amorphous Ga-Zn oxide (Ga:Zn = 1:5), Zn atom (bonded to 4 O at 1.94 to 2.03 Å), defect-free, quenched sample 6 by DFT-r2SCAN (remark: such values missed their lab check; a learned potential made the glass) → QCC C_Q for Zn-67 -16.5 MHz, η (EFG) 0.52